Simulation summary

formula	space group	case	method	result	measured
MgZn2O3	P6_3mc	at 6 gigapascals	r2SCAN meta-GGA	lattice constant a 3.219 Å; lattice constant c 15.24 Å; density 4.931 g/cm³; mean distance to the nearest neighbour 1.946 Å; shortest distance from Zn to its first shell of neighbours 1.950 Å; longest distance from Zn to its first shell of neighbours 1.965 Å	-
Sc2AlGaN4	Cm	-	PET-OMat-S (machine-learned potential)	bulk modulus 198 GPa	-
CdS	P63mc	on the lattice of CdSe	PET-OMat-S (machine-learned potential)	bulk modulus 27 GPa	unstrained CdS (wurtzite, P63mc): bulk modulus = 62.7 GPa
BaCaHf2O6	I-42m	at 1.5 GPa	DFT (PBEsol)	volume 13.4 Å³ per atom	-